Simulation summary

Crystal & Space group & System & Theory & Remark & Result \\
\hline
ZrSeTe & P21/m & sheet, 1 layer & HSE06+D3(BJ) & - & electron affinity 4.89 eV \\
full-Heusler Co2MnGa & - & ruthenium incorporated on the cobalt sublattice, 1 in 16 & DFT-PBEsol & - & lattice constant a 5.655 Å; mean distance from the doped site to its 8 nearest neighbours 2.499 Å; change in volume per atom 1.154 % \\
SrCu2Si2 & I4/mmm & (100)-oriented surface, 4.1 Å film & SOGGA & doubtful: it includes the strain energy of another functional's geometry & surface energy 1.25 J/m² \\
Fe2O3 & - & (100)-cut slab, about 10 Å thick, with Al for the outermost Fe & DFT-r2SCAN & - & magnetic moment 1.33 μB per atom \\
La3Y3P2As4 & C2 & - & PET-OMat-S (machine-learned potential) & - & formation energy -1.56 eV per atom \\
LaMn3Ge2 & P63/mmc & (10-10)-oriented surface, 3.5 Å film & DFT-r2SCAN & - & work function 3.91 eV \\
Co3RuNi4Si4 & Pm & - & DFT-PBEsol & - & formation energy -0.55 eV per atom \\
ZrNi5B2 & Immm & (100) surface, 8.4 Å film & HSE03 & - & work function 4.37 eV \\
LaZnHfAs3 & P21/m & neutral As vacancy (next to 2 Hf, 3 La and 1 Zn), 24-atom cell, from the pure elements & DFT-PBEsol & - & formation energy 2.31 eV \\
CoAl6Ge2 & P31m & neutral aluminum antisite on the germanium site, 27-atom cell, from the pure elements & DFT-PBEsol & doubtful & formation energy 0.31 eV \\
MgZn2S2Se & Imm2 & - & DFT-HSE06 & - & formation energy -1.11 eV per atom \\
Cd3Zn2S3Te2 & Cm & (010)-oriented surface, 6.3 Å film & AM05 & - & electron affinity 3.52 eV \\
Au4SiO4 & P42/n & - & DFT-PBEsol & - & shear modulus (Hill average) 11.24 GPa; Young's modulus (Hill average) 32.23 GPa; elastic constant C11 95.62 GPa; elastic constant C12 72.91 GPa; elastic constant C13 97.85 GPa; elastic constant C33 123.1 GPa \\
In3Ga2P3Sb2 & Cm & (010)-oriented surface, 8.4 Å film & HISS & - & ionization energy 5.61 eV \\
Ta5Ni8 & R-3m & (10-11)-oriented surface, 12.2 Å film & r2SCAN+rVV10 & - & density of states within about 0.2 eV of the Fermi level 0.884 states/eV per atom \\
LaScGa2 & P4/mmm & - & DFT-r2SCAN & - & formation energy -0.65 eV per atom \\